Relaxed structures from a DFT study of Hf(MeCp)2Me(OMe) adsorbed on Mo(110), with half a layer of O in threefold hollows (2×1)

They can include metastable forms and reference structures, such as a clean host or a free molecule. Learned potentials proposed many of the starting structures, and made any amorphous part.

A slab (C14H20HfMo104O14), relaxed in r2SCAN+rVV10 with the first 52 atoms held:
153
Lattice="13.7045 0 0 -5.4097 13.2607 0 0 0 32" pbc="T T F"
Mo 2.164 0.51 5
Mo 9.016 0.51 5
Mo -0.361 1.53 5
Mo 6.492 1.53 5
Mo 3.967 2.55 5
Mo 10.819 2.55 5
Mo 1.443 3.57 5
Mo 8.295 3.57 5
Mo -1.082 4.59 5
Mo 5.77 4.59 5
Mo 3.246 5.61 5
Mo 10.098 5.61 5
Mo 0.721 6.63 5
Mo 7.574 6.63 5
Mo -1.803 7.65 5
Mo 5.049 7.65 5
Mo 2.525 8.671 5
Mo 9.377 8.671 5
Mo 0 9.691 5
Mo 6.852 9.691 5
Mo -2.525 10.711 5
Mo 4.328 10.711 5
Mo 1.803 11.731 5
Mo 8.655 11.731 5
Mo -0.721 12.751 5
Mo 6.131 12.751 5
Mo 0 0 7.223
Mo 6.852 0 7.223
Mo 4.328 1.02 7.223
Mo 11.18 1.02 7.223
Mo 1.803 2.04 7.223
Mo 8.655 2.04 7.223
Mo -0.721 3.06 7.223
Mo 6.131 3.06 7.223
Mo 3.606 4.08 7.223
Mo 10.459 4.08 7.223
Mo 1.082 5.1 7.223
Mo 7.934 5.1 7.223
Mo -1.443 6.12 7.223
Mo 5.41 6.12 7.223
Mo 2.885 7.14 7.223
Mo 9.737 7.14 7.223
Mo 0.361 8.161 7.223
Mo 7.213 8.161 7.223
Mo -2.164 9.181 7.223
Mo 4.688 9.181 7.223
Mo 2.164 10.201 7.223
Mo 9.016 10.201 7.223
Mo -0.361 11.221 7.223
Mo 6.492 11.221 7.223
Mo -2.885 12.241 7.223
Mo 3.967 12.241 7.223
Mo 2.192 0.51 9.442
Mo -0.339 1.53 9.429
Mo 10.842 2.556 9.431
Mo 8.318 3.573 9.432
Mo 5.794 4.595 9.43
Mo 3.268 5.619 9.431
Mo 0.743 6.639 9.436
Mo -1.773 7.646 9.429
Mo 9.399 8.672 9.428
Mo 6.874 9.695 9.428
Mo 4.352 10.714 9.434
Mo 1.834 11.738 9.418
Mo -0.715 12.754 9.448
Mo 9.031 0.511 9.481
Mo 6.496 1.53 9.483
Mo 3.978 2.561 9.472
Mo 1.453 3.573 9.481
Mo -1.068 4.587 9.486
Mo 10.109 5.61 9.484
Mo 7.586 6.629 9.482
Mo 5.06 7.651 9.483
Mo 2.538 8.672 9.489
Mo 0.013 9.692 9.48
Mo -2.516 10.698 9.487
Mo 8.682 11.728 9.49
Mo 6.142 12.751 9.485
Mo 0.149 0.024 11.626
Mo 11.309 1.051 11.634
Mo 8.795 2.067 11.636
Mo 6.264 3.078 11.632
Mo 3.752 4.1 11.619
Mo 1.216 5.13 11.638
Mo -1.31 6.15 11.636
Mo 9.871 7.163 11.625
Mo 7.346 8.187 11.63
Mo 4.835 9.207 11.635
Mo 2.293 10.229 11.639
Mo -0.188 11.223 11.594
Mo 6.836 0.009 11.673
Mo 4.306 0.994 11.72
Mo 1.771 2.072 11.675
Mo -0.762 3.064 11.698
Mo 10.422 4.085 11.696
Mo 7.897 5.103 11.697
Mo 5.377 6.127 11.695
Mo 2.846 7.146 11.703
Mo 0.325 8.164 11.704
Mo -2.204 9.195 11.689
Mo 8.986 10.206 11.69
Mo 6.463 11.227 11.699
Mo 3.939 12.246 11.698
Mo -2.791 12.311 11.731
O 8.474 0.449 12.823
O 5.968 1.475 12.83
O 3.397 2.522 12.825
O 0.891 3.519 12.822
O -1.624 4.537 12.817
O 9.555 5.556 12.814
O 7.032 6.575 12.815
O 4.507 7.595 12.816
O 1.986 8.626 12.824
O -0.557 9.64 12.825
O 8.106 11.674 12.834
O 5.599 12.706 12.819
O -3.11 10.585 12.862
C -1.917 12.99 13.787
H 4.285 0.471 13.953
H -1.664 11.954 14.04
H 2.495 0.071 14.069
H 0.942 12.434 14.431
H 13.46 0.488 14.826
H 1.115 1.612 14.875
H -4.188 11.447 15.014
H 6.72 1.763 15.222
H 3.111 3.296 15.198
C 0.457 0.992 15.494
C 0.653 12.347 15.472
H -0.18 10.277 15.557
C -3.921 11.908 15.957
H -0.11 1.679 16.124
C 0.065 11.197 16.071
C 6.877 1.416 16.244
O 3.827 1.674 16.216
C 3.316 2.977 16.225
Hf -1.669 13.026 16.234
C -4.215 13.251 16.325
H 7.956 1.355 16.411
C 6.252 0.079 16.453
H 4.042 3.663 16.669
H 2.384 3.029 16.8
H 6.467 2.155 16.931
H -2.9 10.259 17.04
C -3.241 11.282 17.023
C -0.115 11.483 17.436
C 1.71 0.183 17.627
C 0.321 12.817 17.668
C -3.087 12.24 18.06
H 1.664 1.105 18.189
H -0.535 10.817 18.174
H 5.723 0.072 18.619
H -2.63 12.074 19.023

A slab (C14H20HfMo104O14), relaxed in r2SCAN+rVV10 with the first 52 atoms held:
153
Lattice="13.7045 0 0 -5.4097 13.2607 0 0 0 32" pbc="T T F"
Mo 2.164 0.51 5
Mo 9.016 0.51 5
Mo -0.361 1.53 5
Mo 6.492 1.53 5
Mo 3.967 2.55 5
Mo 10.819 2.55 5
Mo 1.443 3.57 5
Mo 8.295 3.57 5
Mo -1.082 4.59 5
Mo 5.77 4.59 5
Mo 3.246 5.61 5
Mo 10.098 5.61 5
Mo 0.721 6.63 5
Mo 7.574 6.63 5
Mo -1.803 7.65 5
Mo 5.049 7.65 5
Mo 2.525 8.671 5
Mo 9.377 8.671 5
Mo 0 9.691 5
Mo 6.852 9.691 5
Mo -2.525 10.711 5
Mo 4.328 10.711 5
Mo 1.803 11.731 5
Mo 8.655 11.731 5
Mo -0.721 12.751 5
Mo 6.131 12.751 5
Mo 0 0 7.223
Mo 6.852 0 7.223
Mo 4.328 1.02 7.223
Mo 11.18 1.02 7.223
Mo 1.803 2.04 7.223
Mo 8.655 2.04 7.223
Mo -0.721 3.06 7.223
Mo 6.131 3.06 7.223
Mo 3.606 4.08 7.223
Mo 10.459 4.08 7.223
Mo 1.082 5.1 7.223
Mo 7.934 5.1 7.223
Mo -1.443 6.12 7.223
Mo 5.41 6.12 7.223
Mo 2.885 7.14 7.223
Mo 9.737 7.14 7.223
Mo 0.361 8.161 7.223
Mo 7.213 8.161 7.223
Mo -2.164 9.181 7.223
Mo 4.688 9.181 7.223
Mo 2.164 10.201 7.223
Mo 9.016 10.201 7.223
Mo -0.361 11.221 7.223
Mo 6.492 11.221 7.223
Mo -2.885 12.241 7.223
Mo 3.967 12.241 7.223
Mo 2.186 0.51 9.43
Mo -0.338 1.534 9.432
Mo 10.842 2.553 9.432
Mo 8.319 3.575 9.431
Mo 5.793 4.601 9.43
Mo 3.268 5.618 9.435
Mo 0.751 6.626 9.428
Mo -1.781 7.652 9.428
Mo 9.399 8.675 9.428
Mo 6.876 9.694 9.433
Mo 4.357 10.718 9.42
Mo 1.813 11.738 9.448
Mo -0.692 12.752 9.441
Mo 9.019 0.511 9.486
Mo 6.502 1.544 9.472
Mo 3.978 2.552 9.481
Mo 1.456 3.566 9.486
Mo -1.071 4.589 9.483
Mo 10.11 5.609 9.482
Mo 7.585 6.631 9.483
Mo 5.062 7.653 9.488
Mo 2.538 8.673 9.481
Mo 0.009 9.679 9.483
Mo -2.499 10.708 9.489
Mo 8.666 11.731 9.486
Mo 6.145 12.751 9.482
Mo 0.13 0.027 11.637
Mo 11.32 1.045 11.635
Mo 8.787 2.054 11.634
Mo 6.276 3.08 11.618
Mo 3.741 4.109 11.638
Mo 1.214 5.128 11.634
Mo -1.309 6.143 11.625
Mo 9.871 7.167 11.632
Mo 7.358 8.185 11.634
Mo 4.819 9.208 11.636
Mo 2.33 10.208 11.6
Mo -2.738 12.262 11.625
Mo 4.296 1.052 11.682
Mo 1.763 2.042 11.7
Mo -0.758 3.064 11.696
Mo 10.422 4.082 11.697
Mo 7.901 5.107 11.695
Mo 5.371 6.125 11.703
Mo 2.849 7.141 11.701
Mo 0.32 8.175 11.685
Mo -2.194 9.186 11.691
Mo 8.987 10.206 11.699
Mo 6.463 11.224 11.697
Mo -0.263 11.287 11.706
Mo 3.948 12.249 11.679
Mo 1.415 13.233 11.733
O 8.49 0.45 12.837
O 5.918 1.523 12.838
O 3.415 2.499 12.823
O 0.9 3.517 12.815
O -1.626 4.536 12.813
O 9.557 5.554 12.815
O 7.031 6.574 12.817
O 4.509 7.606 12.824
O 1.967 8.612 12.82
O -0.573 9.575 12.847
O -3.074 10.653 12.834
O 8.121 11.68 12.82
O 5.588 12.686 12.822
C 0.69 11.962 13.779
H -0.367 11.732 13.97
H 0.988 12.987 14.033
H 1.393 11.175 14.052
H 3.785 10.709 14.529
H -2.227 12.783 14.474
H 0.451 8.424 15.075
H 3.134 13.184 15.122
H 2.766 9.466 15.256
H 4.658 1.573 15.378
H -2.896 10.337 15.474
C 3.452 10.286 15.481
C -1.871 12.904 15.49
C 4.311 0.74 15.974
H 4.331 9.852 15.963
C 2.776 12.731 16.039
C 0.136 8.711 16.083
O -0.038 10.097 16.144
Hf 0.368 11.956 16.231
H -0.804 8.201 16.313
C 2.844 11.344 16.344
C -2.962 10.778 16.47
C -2.154 12.027 16.553
H -4.015 11 16.663
H 0.9 8.383 16.798
C 7.592 0.147 17.125
H 7.416 1.21 17.186
H -2.631 10.042 17.202
C 4.506 0.538 17.35
C 2.276 11.174 17.628
C -1.505 12.556 17.704
H 5.044 1.191 18.019
H 2.158 10.231 18.142
C 1.856 12.44 18.111
H -1.533 12.122 18.694
H 1.4 12.634 19.07
